First-principles data

Compound, Symmetry, System, Functional, Remark, Result
Sr₃Si₂As₄, C2/c, "C on the As site, site 8f at 0.25 0.2 0.28", r2SCAN+rVV10 with HSE06 band edges, further charges may be stable, transition level above valence band (0/-1) 0.43 eV; transition level below conduction band (0/-1) 1.06 eV
Sr₂MgH₆, P3̄m1, Li on the Mg site, DD-RSH-CAM, -, transition level above valence band (+1/-1) 2.02 eV; transition level below conduction band (+1/-1) 2.55 eV
Sr₇Hf(BO₃)₆, R3̄, "Be on the B site, in the growth that favours it most", r2SCAN with HSE06 band edges, -, formation energy with Fermi level in mid gap 0.85 eV
BaAu₂P₄, Fddd, S on the P site, DD-RSH-CAM, -, transition level above valence band (+1/0) 0.64 eV; transition level below conduction band (+1/0) 0.01 eV
(110)-oriented Mg₂CdSeS₂ surface, Cmc2₁, "top layer MgS, then CdSe, from the bulk band edges", DFT-HSE06, -, ionization energy 7.08 eV
YIr2Si2, I4/mmm, "neutral Si vacancy, Si-rich", DFT-r2SCAN, -, formation energy 3.32 eV
brannerite-type ZnV₂O₆, -, Zn monovacancy, r2SCAN with HSE06 band edges, -, emission width at 300 K (electron capture at charge +3) 0.73 eV
(001)-oriented Cs₂KRh(CN)₆ surface, P2₁/c, "top layer N, then half a layer of Cs and C", DFT-r2SCAN, -, filled surface states above valence top 0.21 eV; tensile surface stress averaged over directions 0.0 N/m